Calculated properties

crystal	space group	system	theory	remark	result
the gas-phase insertion RuOF4 + SiCl2 → RuO(SiCl2F)F3	-	-	CCSD(T)//ωB97X-D3(BJ)	the same calculation in ωB97M-V missed its lab check on transition metals' reaction enthalpies; a species has a lower, rearranged form	ΔH of reaction at 298 K -375.9 kJ mol⁻¹
a Si dangling bond (backed by two Si and one O) near the interface of Al2O3 on Si(001)	-	0.6 Å into the Si from interface 2, the lower (001) face of Si against Al2O3, total charge 0, reaction: Si• + HF → Si-F + H	HSE06	one path at one site in one model; an end point may not be fully relaxed; not checked against measurements	reaction energy from isolated reactants to isolated products -0.11 eV
hydroxyl-covered wurtzite-type ZnO(0001) bearing 5.6 bridge-bonded OH groups per square nanometer	-	O atom (in C9H21O3Ti; bonded to C and Ti, and to Zn of the surface) of the adsorbed product of the step O-H* + Ti(OiPr)4 → O-Ti(OiPr)3* + iPrOH, coverage 0.92 × 10¹⁴ cm⁻²	r2SCAN+rVV10	the slab has an unscreened polarization field; the product may have lower forms	d(O–C) 1.43 Å; d(O–Ti) 2.04 Å; d(O–Zn_surf) 1.98 Å; vertical position with respect to the top non-H surface atom prior to adsorption 0.7 Å
amorphous In-Ga-Zn-O (In:Ga:Zn = 5:1:3)	-	O atom (bonded to 3 In; 3.56 Å from the defect) at an O vacancy holding one H (charge -1; as H on metal; the missing O was bonded to 2 In and 2 Zn; nearest metals In at 1.7 Å, In at 2.0 Å, Zn at 2.3 Å, Zn at 2.9 Å and Ga at 3.6 Å)	r2SCAN	not checked against measurements; a learned potential made the glass; it may ionize in a larger cell; metals trap two of the electrons, and in HSE06 such forms are almost never as stable as charge +1; without the cell's charged background, about 0.2 eV higher per unit of positive charge; with the core hole its sign may differ	O 1s binding energy shift without final-state effects, relative to the O average in the defect-free film -0.75 eV; defect-induced initial-state shift in the O 1s binding energy of the same atom -0.22 eV
alpha-Al2O3	R-3c	Pt on Al's site, in its lowest form at each charge	DD-r2SCAN	the supercell may bias an open shell's anisotropy; not checked against measurements	formation energy sensitivity to equibiaxial tensile strain in the (001) plane for the defect with charge 0, ∂E_form/∂ε -248 meV/%; rate of change of the formation energy with uniaxial-stress tensile strain along [100], q = 0, lowest value over orientations -122 meV/%; maximum ∂E_form/∂ε over orientations, uniaxial tension along [100] with lateral relaxation, charge state 0 -53 meV/%
the gas-phase dissociative ionization e⁻ + AlH(NiPr2) → Al(NiPr2)⁺ + H + 2 e⁻	-	-	CCSD(T)//ωB97X-D3(BJ)	not checked against measurements	thermodynamic threshold energy at 0 K 9.25 eV
SiH3CH3* → CH3* + SiH3* on Si-terminated TaSi2(10-12) with 11.8 preadsorbed Si atoms/nm²	-	supercell area of 1.53 nm²	r2SCAN+rVV10//rev-vdW-DF2	the same calculation in rev-vdW-DF2 missed its lab check on clean surfaces' barriers	Ea from the adsorbed reactant 1.54 eV; transition-state energy relative to the separately adsorbed products 2.93 eV; Ea,app (from the gas-phase reactant) 1.14 eV
bare MgO (100) substrate	-	C atom (bonded to O and Mo; one of 5 alike) of intact adsorbed Mo(CO)6, coverage 0.71 × 10¹⁴ cm⁻²	r2SCAN on r2SCAN+rVV10 geometries	a bond of the surface opens	ground-state QTAIM charge of C 0.79 e; spread of the C 1s initial-state shifts across like atoms (highest minus lowest) 0.35 eV
WC	P-6m2	B at a vacancy trap on the W sublattice, B coordinated by 2 C	r2SCAN	-	B Bader charge 1.14 e; B Bader volume 5.0 Å^3
Al_Zn defect near the interface between amorphous Al2O3 and the amorphous InGaZn4O7 beneath it	-	0.0 Å deep in the a-Al2O3 layer measured from interface 2, bonded to 3 O	TASK	one site in one model; shallow levels aren't counted	thermodynamically stable charge state for all Fermi levels in the gap of amorphous InGaZn4O7 1 e
diamond cubic Si	Fd-3m	C on Si's site next to interstitial Co, net spin 2 μB at charge +1 and 1 μB at charge 0	HISS	the pair isn't bound at some charges; such values missed their lab check	vertical emission energy for radiative electron capture at charge state +1 0.09 eV; vertical excitation energy from the defect level to the CBM, initial charge state 0 0.84 eV; vertical optical emission energy, defect to valence band, charge 0 before capture 0.59 eV; vertical optical ionization energy, hole to the valence band, initial charge state +1 1.33 eV
pre-reactive complex for gas-phase ligand exchange between MoHCl4 and BH3 to form MoH2Cl3 and BH2Cl	-	doublet state	ωB97X-V	-	additional inter-reactant Mo–B bond distance 2.43 Å; MBO of the extra Mo–B bond between the two reactants 0.45; additional inter-reactant H–B bond distance 1.35 Å; MBO of the extra H–B bond between the two reactants 0.39; Hirshfeld group charge Q of the atoms originating from the first reactant 0.19 e; net spin population (α − β) on the first reactant moiety 0.99